According to r²SCAN + transition-state theory with r²SCAN vibrations, a vacant Ni site on the Al/Ni-terminated (211) facet of NiAl (structure type CsCl) (unreconstructed) (remark: this method missed its lab check on pure metals' adatoms; a lower path may exist) has a log10 of the defect diffusion coefficient in cm²/s at 300 °C perpendicular to [01-1] of -21.4, a log10 of the surface diffusion coefficient for mass transport times layer thickness, δD_s in cm³/s, at 100 °C across [01-1] for the stoichiometric crystal of -43.8, a log10 of the surface diffusion coefficient for mass transport times layer thickness, δD_s in cm³/s, at 300 °C across [01-1] for the stoichiometric crystal of -31.2 and a log10 of the surface diffusion coefficient for mass transport times layer thickness, δD_s in cm³/s, at 400 °C across [01-1] for the stoichiometric crystal of -27.7.
According to PBEsol + transition-state theory with r²SCAN vibrations, Ru on Al's site paired with one Al vacancy in Ru2Al3 (I4/mmm) (remark: the same calculation in r2SCAN missed its lab check on diffusion in compounds; its lowest form is Ru vacancy plus 2 × Ru on Al's site; uses lower magnetic states in which it wasn't relaxed) has a log₁₀(D<sub>d</sub> / cm² s⁻¹) of the defect itself at 300 °C, perpendicular to the c axis of -12.5.
According to r²SCAN + transition-state theory with r²SCAN vibrations, Y–vacancy pair on the Al sublattice in YAl<sub>3</sub> (P6<sub>3</sub>/mmc, no. 194) (remark: this method missed its lab check on diffusion in compounds) has a lg D of the migrating defect in the [001] direction (c axis), D in cm² s⁻¹, 300 °C of -15.3.
According to r²SCAN + transition-state theory with r²SCAN vibrations, the Si adatom on Si-terminated MnP-type PdSi(011) (ideal cut, lowest-energy termination) (remark: this method missed its lab check on pure metals' adatoms; this ideal face wouldn't be stable in equilibrium) has a log10 of the defect diffusion coefficient along [100] in cm²/s at 300 °C of -7.6.
According to RPBE + transition-state theory with r²SCAN vibrations, the Nb vacancy on Al-terminated D022 Al3Nb(110) (ideal cut, lowest-energy termination) (remark: the same calculation in r2SCAN missed its lab check on pure metals' adatoms; a lower path may exist; an unusually large prefactor, for which the harmonic approximation is untested) has a log10 of the defect diffusion coefficient along [-110] in cm²/s at 300 °C of -36.2, a log10(δD_s / cm³ s⁻¹) at 100 °C along [-110], stoichiometric crystal of -89.9, a log10(δD_s / cm³ s⁻¹) at 300 °C along [-110], stoichiometric crystal of -60.3 and a log10(δD_s / cm³ s⁻¹) at 400 °C along [-110], stoichiometric crystal of -52.1.
At the RPBE + transition-state theory with r²SCAN vibrations level, a single Al vacancy at the Al-terminated RhAl(111) surface (CsCl type) (unreconstructed, termination with the lowest surface energy) (remark: the same calculation in r2SCAN missed its lab check on pure metals' adatoms; this ideal face wouldn't be stable in equilibrium) shows a log10[D<sub>defect</sub> (cm²/s)] at T = 300 °C of -12.5, a log10 of the surface diffusion coefficient for mass transport times layer thickness, δD_s in cm³/s, at 100 °C for the stoichiometric crystal of -32.7, a log10 of the surface diffusion coefficient for mass transport times layer thickness, δD_s in cm³/s, at 300 °C for the stoichiometric crystal of -24.6 and a log10 of the surface diffusion coefficient for mass transport times layer thickness, δD_s in cm³/s, at 400 °C for the stoichiometric crystal of -22.3.
According to RPBE + transition-state theory with r²SCAN vibrations, the Cu atom adsorbed on the Al/Cu-terminated C2/m-CuAl(20-1) surface (lowest-energy surface rearrangement found without enlarging the surface cell, lattice angle β = 125°) (remark: the same calculation in r2SCAN missed its lab check on pure metals' adatoms; this form of the face wouldn't be stable in equilibrium) has a log10 of the defect diffusion coefficient in cm²/s at 300 °C perpendicular to [0-10] of -10.5, a log10 of the surface diffusion coefficient for mass transport times layer thickness, δD_s in cm³/s, at 100 °C across [0-10] for the stoichiometric crystal of -29.7, a log10 of the surface diffusion coefficient for mass transport times layer thickness, δD_s in cm³/s, at 300 °C across [0-10] for the stoichiometric crystal of -22.2 and a log10 of the surface diffusion coefficient for mass transport times layer thickness, δD_s in cm³/s, at 400 °C across [0-10] for the stoichiometric crystal of -20.1.
At the PBEsol + transition-state theory with r²SCAN vibrations level, Al on Ti's site paired with one Ti vacancy in Al2Ti (Cmmm) (with the a axis shorter than b) (remark: the same calculation in r2SCAN missed its lab check on diffusion in compounds) shows a log10 of the defect diffusion coefficient along the a axis in cm²/s at 300 °C of -22.6.
At the PBEsol + transition-state theory with r²SCAN vibrations level, a vacancy on the Si sublattice in TiSi<sub>2</sub> (Cmcm, no. 63) (remark: the same calculation in r2SCAN missed its lab check on diffusion in compounds) shows a lg D of the migrating defect in the [001] direction (c axis), D in cm² s⁻¹, 300 °C of -5.4.
According to RPBE + transition-state theory with r²SCAN vibrations, a vacancy on the Li sublattice in AlLi (Fd-3m, no. 227) (remark: the same calculation in r2SCAN missed its lab check on diffusion in compounds; the barrier is too low for transition-state theory) has a log10 D<sub>d</sub> (D<sub>d</sub> in cm²/s, diffusivity of the defect itself, T = 300 °C) of -3.4.
At the RPBE + transition-state theory with r²SCAN vibrations level, a vacancy on the Al sublattice in YAl<sub>2</sub> (Fd-3m, no. 227) (remark: the same calculation in r2SCAN missed its lab check on diffusion in compounds) shows a log10 D<sub>d</sub> (D<sub>d</sub> in cm²/s, diffusivity of the defect itself, T = 300 °C) of -8.8.
According to r²SCAN + transition-state theory with r²SCAN vibrations, an adatom of palladium on the Pd–Si-terminated (11-21) facet of Pd<sub>2</sub>Si in the Fe<sub>2</sub>P structure (as-cleaved surface cell kept, top atoms shifted to the lowest minimum found) (remark: this method missed its lab check on pure metals' adatoms; the vibrations may not be converged with the k-points; the crystal distorts easily, so it may depend on the cell; may be far off, as the crystal is nearly unstable; the path runs obliquely to this direction) has a log10 of the defect diffusion coefficient along [11-2] in cm²/s at 300 °C of -7.8, a log10(δD_s / cm³ s⁻¹) at 100 °C along [11-2], stoichiometric crystal of -30.0, a log10(δD_s / cm³ s⁻¹) at 300 °C along [11-2], stoichiometric crystal of -22.6 and a log10(δD_s / cm³ s⁻¹) at 400 °C along [11-2], stoichiometric crystal of -20.5.
According to PBEsol + transition-state theory with r²SCAN vibrations, an isolated Ta adatom on C40-type TaSi<sub>2</sub>(10-11) with Si termination (as-cleaved surface cell kept, top atoms shifted to the lowest minimum found) (remark: the same calculation in r2SCAN missed its lab check on pure metals' adatoms; its lowest form is Ta on Si's site plus Si adatom; a lower path may exist) has a log10 of the defect diffusion coefficient along [010] in cm²/s at 300 °C of -16.9, a log10(δD_s / cm³ s⁻¹) at 100 °C along [010], stoichiometric crystal of -50.9, a log10(δD_s / cm³ s⁻¹) at 300 °C along [010], stoichiometric crystal of -37.0 and a log10(δD_s / cm³ s⁻¹) at 400 °C along [010], stoichiometric crystal of -33.2.
According to PBEsol + transition-state theory with r²SCAN vibrations, the Al adatom on Al-terminated θ-CuAl2(110) (as-cleaved surface cell kept, top atoms shifted to the lowest minimum found) (remark: the same calculation in r2SCAN missed its lab check on pure metals' adatoms) has a log10 of the defect diffusion coefficient in cm²/s at 300 °C perpendicular to [1-11] of -6.9, a log10 of the surface diffusion coefficient for mass transport times layer thickness, δD_s in cm³/s, at 100 °C across [1-11] for the stoichiometric crystal of -22.1, a log10 of the surface diffusion coefficient for mass transport times layer thickness, δD_s in cm³/s, at 300 °C across [1-11] for the stoichiometric crystal of -17.9 and a log10 of the surface diffusion coefficient for mass transport times layer thickness, δD_s in cm³/s, at 400 °C across [1-11] for the stoichiometric crystal of -16.7.
At the r²SCAN + transition-state theory with r²SCAN vibrations level, Si–vacancy pair on the Ni sublattice in Ni<sub>2</sub>Si (Pnma, no. 62) (remark: this method missed its lab check on diffusion in compounds) shows a log10 of the defect diffusion coefficient along the a axis in cm²/s at 300 °C of -14.4.
According to r²SCAN + transition-state theory with r²SCAN vibrations, the gold adatom on the aluminum-terminated (001) face of AuAl in the P21/m structure (ideal truncation of the bulk, most favorable termination, lattice angle β = 92°) (remark: this method missed its lab check on pure metals' adatoms; its lowest form is Al vacancy plus Al adatom plus Au adatom; a lower path may exist; this ideal face wouldn't be stable in equilibrium) has a log10 of the defect diffusion coefficient along [010] in cm²/s at 300 °C of -7.4, a log10(δD_s / cm³ s⁻¹) at 100 °C along [010], stoichiometric crystal of -21.7, a log10(δD_s / cm³ s⁻¹) at 300 °C along [010], stoichiometric crystal of -17.6 and a log10(δD_s / cm³ s⁻¹) at 400 °C along [010], stoichiometric crystal of -16.4.
According to RPBE + transition-state theory with r²SCAN vibrations, the Ni adatom on Si-terminated fluorite NiSi2(111) (ideal cut, lowest-energy termination) (remark: the same calculation in r2SCAN missed its lab check on pure metals' adatoms; a lower path may exist; this ideal face wouldn't be stable in equilibrium) has a log10[D<sub>defect</sub> (cm²/s)] at T = 300 °C of -13.7.
At the RPBE + transition-state theory with r²SCAN vibrations level, Ti–vacancy pair on the Si sublattice in Ti<sub>5</sub>Si<sub>3</sub> (P6<sub>3</sub>/mcm, no. 193) (remark: the same calculation in r2SCAN missed its lab check on diffusion in compounds) shows a lg D of the migrating defect in the [001] direction (c axis), D in cm² s⁻¹, 300 °C of -20.4.
According to RPBE + transition-state theory with r²SCAN vibrations, the Al adatom on fcc Al(210) (unreconstructed) (remark: the same calculation in r2SCAN missed its lab check; this ideal face wouldn't be stable in equilibrium) has a log10 of the defect diffusion coefficient along [001] in cm²/s at 300 °C of -6.4.
According to r²SCAN + transition-state theory with r²SCAN vibrations, the Zr adatom on Al-terminated L12 Al3Zr(110) (unreconstructed, termination with the lowest surface energy) (remark: this method missed its lab check on pure metals' adatoms; uses lower magnetic states in which it wasn't relaxed) has a log10 of the defect diffusion coefficient along [001] in cm²/s at 300 °C of -12.0, a log10(δD_s / cm³ s⁻¹) at 100 °C along [001], stoichiometric crystal of -39.7, a log10(δD_s / cm³ s⁻¹) at 300 °C along [001], stoichiometric crystal of -29.0 and a log10(δD_s / cm³ s⁻¹) at 400 °C along [001], stoichiometric crystal of -26.0.
At the PBEsol + transition-state theory with r²SCAN vibrations level, Al–vacancy pair on the Lu sublattice in LuAl<sub>3</sub> (Pm-3m, no. 221) (remark: the same calculation in r2SCAN missed its lab check on diffusion in compounds; a lower path may exist) shows a log10 D<sub>d</sub> (D<sub>d</sub> in cm²/s, diffusivity of the defect itself, T = 300 °C) of -28.8.
At the r²SCAN + transition-state theory with r²SCAN vibrations level, the Al adatom on a D0_22-structured Al<sub>3</sub>Hf(001) slab terminated by Al atoms (as-cleaved surface cell kept, top atoms shifted to the lowest minimum found) (remark: this method missed its lab check on pure metals' adatoms) shows a log10[D<sub>defect</sub> (cm²/s)] at T = 300 °C of -9.5, a log10 of the surface diffusion coefficient for mass transport times layer thickness, δD_s in cm³/s, at 100 °C for the stoichiometric crystal of -25.3, a log10 of the surface diffusion coefficient for mass transport times layer thickness, δD_s in cm³/s, at 300 °C for the stoichiometric crystal of -20.0 and a log10 of the surface diffusion coefficient for mass transport times layer thickness, δD_s in cm³/s, at 400 °C for the stoichiometric crystal of -18.6.
At the RPBE + transition-state theory with r²SCAN vibrations level, Al on Hf's site paired with one Hf vacancy in HfAl (Cmcm) (remark: the same calculation in r2SCAN missed its lab check on diffusion in compounds; its lowest form is Al vacancy plus 2 × Al on Hf's site; a lower path may exist) shows a lg D of the migrating defect in the [001] direction (c axis), D in cm² s⁻¹, 300 °C of -17.6.
According to PBEsol + transition-state theory with r²SCAN vibrations, an adatom of zirconium on the C49 ZrSi<sub>2</sub>(001) surface terminated by both silicon and zirconium (unreconstructed) (remark: the same calculation in r2SCAN missed its lab check on pure metals' adatoms; its lowest form is Zr on Si's site plus Si adatom; a lower path may exist; uses lower magnetic states in which it wasn't relaxed; this ideal face wouldn't be stable in equilibrium) has a log10 of the defect diffusion coefficient in cm²/s at 300 °C perpendicular to [100] of -30.6, a log10 of the surface diffusion coefficient for mass transport times layer thickness, δD_s in cm³/s, at 100 °C across [100] for the stoichiometric crystal of -80.0, a log10 of the surface diffusion coefficient for mass transport times layer thickness, δD_s in cm³/s, at 300 °C across [100] for the stoichiometric crystal of -54.9 and a log10 of the surface diffusion coefficient for mass transport times layer thickness, δD_s in cm³/s, at 400 °C across [100] for the stoichiometric crystal of -48.0.